First-principles data

formula	space group	system	theory	remark	substitution energy [eV]
monoclinic Se3TeTiZr	Pm, No. 6	Al on the Ti site, 1 in every 4 substituted	SevenNet-0 (machine-learned potential)	doubtful: it includes the strain energy of another functional's geometry	0.97